Computed values

compound	symmetry	system	theory	average DOS within approximately ±0.4 eV of the Fermi level [states/eV per atom]
V3S4	P63/m	Te replacing S (4-fold site), substituted fraction x = 1/16	r²SCAN	0.522